When γ′-Ni3Al (space group Pm-3m) (+3.6% biaxial strain in the (110) plane) is calculated with SOGGA, the lowest optical-branch frequency at the BZ center (negative for an imaginary mode) is 188.7 cm⁻¹.
When PdInSb (space group P3m1) is calculated with SevenNet-l3i5 (machine-learned potential) (remark: doubtful: it relaxed to a cell whose proportions differ from the given one's by over 8%), the bulk modulus B0 is 77 GPa.